WCoRu in Imm2 by r2SCAN -> density 14.02 g/cm³, mean distance to the nearest neighbour 2.633 Å, lattice constant a 2.730 Å, lattice constant b 3.732 Å, lattice constant c 7.996 Å, mean distance from the Ru site to its 12 nearest neighbours 2.677 Å
Y₄P₃Sb in Cmmm by rVV10+U -> density of states within about 0.2 eV of the Fermi level 0.124 states/eV per atom
Pb₂Mg₂S₃Se in Pmm2 by PBEsol (remark: doubtful) -> mean electronic relative permittivity 6.319, long-wavelength refractive index (mean over directions) 2.514
ZrWVN₂ in Cc by SG4 -> density of states within about 0.2 eV of the Fermi level 0.494 states/eV per atom